We ran MACE-MPA-0 (machine-learned potential) on SnGeSi2O8 in Pmmm and found that its cell volume per atom is 9.6 Å3/atom.
We ran GGA-PBE on tetragonal FeMn₂CSn in P4/mmm (at 2 GPa) and found that its unit-cell parameter a is 3.860 Å, its unit-cell edge length c is 3.882 Å, its density is 8.510 g/cm3, its mean NN distance is 2.092 Å, its minimum distance from Fe to its nearest neighbors is 1.941 Å and its longest Fe bond length in the first coordination shell is 1.941 Å.
We ran r²SCAN on cubic BaTiO₃ (+0.8% biaxial strain in the (001) plane) and found that its density is 6.015 g/cm3, its mean NN distance is 2.165 Å, its minimum distance from Ba to its nearest neighbors is 2.828 Å, its longest Ba bond length in the first coordination shell is 2.847 Å and its strain perpendicular to the (001) plane is -0.564 %. As measured, unstrained BaTiO3 (cubic, Pm-3m) has a density of 6.017 g/cm³ (above 393 K).
When gamma-Nb₄N₃ in I4/mmm is calculated with LDA, the DOS within ~0.2 eV of EF is 0.403 states/eV per atom.